First-principles data

monoclinic zirconia (P21/c, #14), substitutional niobium on the zirconium site (Nb_{Zr}), charge -1, spin 1, about C1 symmetry, nucleus: O with 3 Zr at 2.14 to 2.23 Å and 1 Nb at 2.23 Å, 2.23 Å from the atom with the most spin
functional: DFT-HSE06
¹⁷O isotropic hyperfine coupling constant: 1.49 MHz
anisotropic ¹⁷O hyperfine coupling constant b (A∥ = a + 2b): -1.60 MHz
¹⁷O quadrupolar coupling constant CQ: -0.78 MHz
quadrupolar asymmetry parameter ηQ: 0.47
net spin within the atom's Voronoi cell: 0.060 electrons
Np↑ − Np↓ in the atom's PAW sphere: 0.010 electrons

hafnium oxide (Pca21, #29), substitutional scandium on the hafnium site (Sc_{Hf}), charge 0, spin 1/2, about C1 symmetry, nucleus: O with 2 Hf at 2.02 to 2.11 Å and 1 Sc at 2.16 Å, 2.68 Å from the atom with the most spin
functional: r2SCAN on HSE06 geometries
remark: a lower, rearranged state exists; the electron may be partly the host's own; in a test radical the isotropic part was over 25% off the all-electron value
¹⁷O isotropic hyperfine coupling constant: -9.34 MHz
anisotropic ¹⁷O hyperfine coupling constant b (A∥ = a + 2b): -10.8 MHz

alpha-quartz germanium dioxide (P3121, #152), nitrogen–nitrogen defect pair (N_{O}–N_{O}), charge +1, spin 1/2, about C1 symmetry, nucleus: O with 2 Ge at 1.73 to 1.74 Å, 3.84 Å from the atom with the most spin
functional: DFT-HSE06
¹⁷O isotropic hyperfine coupling constant: -2.35 MHz
anisotropic ¹⁷O hyperfine coupling constant b (A∥ = a + 2b): -2.87 MHz
¹⁷O quadrupolar coupling constant CQ: -7.79 MHz
quadrupolar asymmetry parameter ηQ: 0.63
net spin within the atom's Voronoi cell: 0.015 electrons
Np↑ − Np↓ in the atom's PAW sphere: 0.013 electrons

alpha-Al2O3 (R-3c), Ca on Al's site next to Y on Al's site, charge 0, spin 1/2, about C1 symmetry, nucleus: O with 3 Al at 1.87 to 1.98 Å and 1 Ca at 2.47 Å, with the most spin
functional: PBEsol on HSE06 geometries
¹⁷O isotropic hyperfine coupling constant: -25.9 MHz
anisotropic ¹⁷O hyperfine coupling constant b (A∥ = a + 2b): -72.6 MHz
¹⁷O quadrupolar coupling constant CQ: -6.35 MHz
net spin within the atom's Voronoi cell: 0.460 electrons